Within r²SCAN+rVV10, a free-standing (010) film of 6 cation layers cut from polar orthorhombic (Pca21) HfO2 (polar axis c, 2×1 cell, bare, doped with 2 N for O and 1 O vacancy per 53 Å² cell, dopants in the outermost cation layer at the face with the higher vacuum level before doping) (remark: not checked against measurements) is found to have a mean doping-induced bond-vector change in cation layer 1 from the face with the higher pre-doping vacuum level of 0.41 angstrom, a mean doping-induced bond-vector change in cation layer 2 from the face with the higher pre-doping vacuum level of 0.50 angstrom, a mean doping-induced bond-vector change in cation layer 3 from the face with the higher pre-doping vacuum level of 0.16 angstrom, a mean doping-induced bond-vector change in cation layer 4 from the face with the higher pre-doping vacuum level of 0.04 angstrom, a mean doping-induced bond-vector change in cation layer 5 from the face with the higher pre-doping vacuum level of 0.02 angstrom and a mean doping-induced bond-vector change in cation layer 6 from the face with the higher pre-doping vacuum level of 0.01 angstrom.
A Ga atom (bonded to 4 O at 1.83 to 1.88 Å) (the lower in coupling of 2 such) in amorphous oxide of In and Ga in the atomic ratio 1:1 (pristine structure from quench run 6) was studied in HSE06 on r²SCAN geometries (remark: such values missed their lab check; a learned potential made the glass), where its ⁷¹Ga quadrupole coupling constant (C_Q) equals 22.7 MHz.
gaseous ZnEt(NCO) (name: ethyl(isocyanato)zinc) was studied in G0W0@ωB97X-D3(BJ)//ωB97X-D3(BJ) (remark: not checked against measurements), where its ionisation energy of occupied level 8, counted from the highest, degenerate levels grouped equals 15.2 eV, its ionisation energy of occupied level 9, counted from the highest, degenerate levels grouped equals 15.5 eV, its ionisation energy of occupied level 10, counted from the highest, degenerate levels grouped equals 16.7 eV, its ionisation energy of occupied level 11, counted from the highest, degenerate levels grouped equals 17.7 eV, its ionisation energy of occupied level 12, counted from the highest, degenerate levels grouped equals 18.6 eV and its ionisation energy of occupied level 13, counted from the highest, degenerate levels grouped equals 20.6 eV.
The (Cl(C)–Ti(Si)) defect complex in 4H-SiC (4H polytype, charge +1, spin 1, on the quasi-cubic site of C and the quasi-cubic site of Si, about Cs symmetry, nucleus: Si with 4 C at 1.89 to 1.90 Å and 1 Si at 2.62 Å, 5.75 Å from the atom with the most spin, mean of 2 alike) was studied in DFT-HSE06 (remark: the ground state is unsure; the isotropic part lacks core polarization), where its ²⁹Si principal hyperfine coupling constant (smallest in magnitude) equals -7.62 MHz, its ²⁹Si principal hyperfine coupling constant (intermediate in magnitude) equals -7.85 MHz and its silicon-29 hyperfine interaction along the principal axis of strongest coupling equals -10.3 MHz.
Within r²SCAN ΔSCF on r²SCAN+rVV10 geometries, an O atom (in CHO2; bonded to C, and to Zn of the surface) of reacted HCOOH (split into CHO2 (on Zn) and H (on O)) on hydroxylated hexagonal (wurtzite) ZnO(101̄0) with terminal OH at 3.0, bridging OH at 3.0 and H₂O at 3.0 per nm² (coverage 0.75 × 10¹⁴ cm⁻²) (remark: other products may be lower) is found to have an O 1s BE (vs. E_vac of the adsorbate-free surface, one-point calibration to experiment) of 536.54 eV, an O 1s core-level shift with respect to the substrate line of 1.59 eV, an initial-state O 1s chemical shift referenced to the substrate signal of 0.23 eV and a final-state relaxation term in BE(O 1s) − BE(substrate O 1s) of 1.36 eV.
Within DFT-HSE06, V_Si near the interface of Si₀.₅Ge₀.₅ grown pseudomorphically on Si(001) (2.0 Å from interface 1 into the Si, bonded to 4 Si atoms) (remark: one site in one model; one charge is only metastable; a nearby site is lower; a lower state of another sort isn't counted; this method missed its lab check) is found to have a trap energy E_T − E_v in Si₀.₅Ge₀.₅ band-edge reference, vertical transition +1 → 0 of -0.19 eV, a reorganization energy in the final charge state, q = +1 → 0 of 0.24 eV and a ΔQ between the relaxed geometries of charge states +1 and 0 of 6.2 amu^½ Å.
Within r²SCAN molecular dynamics, the recoil ejection of SiHCl from the surface of slab of Si(100)-(2×1) with each dimer atom capped by one H and HCl subsequently added at an areal density of 2.5 nm⁻² (single trajectory, recoil energy 7.115 eV, whole SiHCl group kicked along the outward surface normal, 2 Si–Si bonds to the surface, group's Si atom 3.12 Å below the topmost atom, 1.18 nm² cell, 0 K) is found to have an increase in potential energy at t = 191.17 fs of 5.21 eV.
V_O in amorphous In-Hf-O (In:Hf = 5:1 at. ratio) (average over sites, Fermi energy at the conduction band bottom, with respect to ½O₂) was studied in DFT-HSE06 (remark: a learned potential made the glass; not checked against measurements; some of its traps are shallow in r2SCAN, and may ionise in a larger cell), where its charged-state formation energy (q = 0) equals 3.43 eV.
Within DFT-r2SCAN, RuSi (Pm-3m) (in compression along [111], other stresses relaxed) is found to have a lowest phonon frequency at 8% compressive strain (small-supercell wavevectors, translational modes excluded, negative if imaginary) of 3.68 THz and a lowest phonon frequency at 10% compressive strain (small-supercell wavevectors, translational modes excluded, negative if imaginary) of 2.76 THz.
Within binary-encounter-Bethe (BEB) theory on Hartree-Fock orbitals with an ωB97M-V threshold, gaseous [InF3]2 (name: indium trifluoride dimer) (remark: this method missed its lab check; its ionization threshold is unsure) is found to have a peak total electron-impact ionisation cross-section of 12.1 Å².
Within PBEsol on HSE06 geometries, the (Al(Ga)–Ca(Ga)) defect complex in wurtzite GaN (charge +1, spin 1, about C1 symmetry, nucleus: Ca with 4 N at 2.19 to 2.27 Å, part of the defect, 2.27 Å from the atom with the most spin) (remark: the isotropic part lacks core polarization) is found to have a ⁴³Ca Fermi contact coupling of 3.81 MHz and an anisotropic ⁴³Ca hyperfine constant b (A∥ = a + 2b) of 1.88 MHz.
An F atom (bonded to 3 La of the surface) of reacted SF6 (split into F4S (on La) and 2 × F (on La)) on hexagonal La₂O₃ with a bare (0001) surface (coverage 0.83 × 10¹⁴ cm⁻²) was studied in r²SCAN+rVV10 (remark: other products may be lower), where its minimum adsorbate–substrate bond length d(F–La) equals 2.40 angstrom, its largest F(adsorbate)–La(surface) bond distance equals 2.96 angstrom and its height above the topmost non-hydrogen atom of the adsorbate-free surface equals 0.7 angstrom.
Within RPBE//r²SCAN+rVV10, the reaction F* + H* → HF(g) (recombinative desorption) at the two atoms of one dimer (Ge-F and Ge-H) on otherwise Cl-covered Ge(001)-2×1 (2.56 nm² cell) (remark: r2SCAN+rVV10 missed its lab check on barriers) is found to have an activation barrier of 1.56 eV and a reverse reaction barrier relative to the adsorbed product state of 0.86 eV.
Within DFT-HSE06, the (Ga(Al)–Li(Al)) defect complex in w-AlN (charge +1, spin 3/2, about Cs symmetry, nucleus: Li with 4 N at 2.01 to 2.10 Å, part of the defect, 2.09 Å from the atom with the most spin) is found to have a d contribution to the site's PAW-sphere spin magnetisation of 0.001 electrons.
Within harmonic transition-state theory on r²SCAN+rVV10//rev-vdW-DF2, the reaction Si2H6* → SiH3SiH2* + H* on Si-terminated NiSi2(111) precovered with 5.2 CH2CHCH2 per nm² (1.15 nm² cell) (remark: the same calculation in rev-vdW-DF2 missed its lab check on clean surfaces' barriers; the surface itself rearranges; the layer rearranges into a higher form than its reference, and a lower one may exist; the layer has a lower arrangement that the search missed; counts from the reactant's rearranged layer; the search may have missed a lower arrangement of the layer) is found to have a 300 °C reverse rate constant per site at unit coverages, log10(k/s⁻¹) of -1.3.
Within r²SCAN+rVV10, Mn on As's site in As2Se3 (C2/m) (on the 4i site with 6 Se neighbours at a mean 2.68 Å) (remark: this charge state isn't settled) is found to have a Mn–Se nearest-neighbour bond length for charge -3 of 2.63 angstrom and a Mn dopant offset from the lattice site at q = -3 of 0.18 angstrom.